compound, space group, method, mean Pb-site bond distance (CN = 4) [Å]
PbCu2SeS2, Cc, PBEsol, 2.680
PbCdMg3SeTe4, Cm, PBEsol, 3.017
PbZnCu2Se3Te, Cm, PBEsol, 2.780
BaZrPbO5 (barium zirconium lead oxide), C2/c, r2SCAN, 2.066
Pb8Te3SeH8, C2/m, PBEsol, 2.371
PbCuSiP3, Cm, r2SCAN, 2.625
Hg4PbCdSe2Te4, C2, HSE06, 3.165
PbC2O4, C2/c, r2SCAN+rVV10, 2.494
InPbS3 (indium lead sulfide), C2/m, r2SCAN+D3(BJ), 2.514
PbCd4S3Te2, Cm, r2SCAN, 3.034
Hg2Pb4SeTe5, Cm, r2SCAN, 3.139